Computed values

Q: What does PET-OMat-S (machine-learned potential) give for Zn$_{2}$SeTe in P3m1, No. 156?
A: The enthalpy of formation is -0.6 eV/atom.

Q: What does PBE+D3(BJ) give for Cs$_{2}$Pb$_{2}$Br$_{3}$Cl$_{3}$ in R-3m, No. 166 (superlattice with 2/2 periodicity) (remark: doubtful: it includes the strain energy of another functional's geometry)?
A: The enthalpy of formation is -1.6 eV/atom.

Task: estimate the GGA-PBEsol result for Ga$_{2}$AlInN$_{2}$As$_{2}$ in P3m1, No. 156 (superlattice with 3/3 periodicity).
Answer: enthalpy of formation 0.0 eV/atom

Task: estimate the GGA-PBEsol result for Ga2AlInAs2Sb2 in Pm (3 + 3 superlattice).
Answer: enthalpy of formation -0.2 eV/atom

Task: estimate the PBE+D3(BJ)-ATM result for rutile-type tungsten dioxide.
Answer: enthalpy of formation -1.9 eV/atom
As measured, WO2 (P21/c) has a formation enthalpy of -587 kJ/mol.

Task: estimate the PET-OMat-S (machine-learned potential) result for TaWCN in P3m1, No. 156.
Answer: enthalpy of formation -0.4 eV/atom

Q: What does optB86b-vdW give for In$_{3}$GaTe$_{2}$S$_{2}$ in P3m1, No. 156 (remark: doubtful: it includes the strain energy of another functional's geometry)?
A: The enthalpy of formation is -0.4 eV/atom.

Task: estimate the MACE-MPA-0+D3(BJ) (machine-learned potential) result for KLaHfSnO$_{6}$ in P4/mmm, No. 123 (superlattice with 2/2 periodicity).
Answer: enthalpy of formation -3.0 eV/atom